GaIn3P2As2 [Pm], neutral native P interstitial, 32-atom cell, chemical potentials of the pure elements by PBE (remark: doubtful: it includes the strain energy of another functional's geometry) → defect formation energy 2.11 eV
tetragonal LaOBiS2 by PBE+D3(BJ) → volume 22.5 Å³ per atom